LuYAl2O6 in P21/m by G0W0 from r²SCAN, before the exciton → calculated band gap by G0W0, before the exciton 8.69 eV
orthorhombic AsTeS in Pba2 by r²SCAN+D4 → calculated band gap 1.30 eV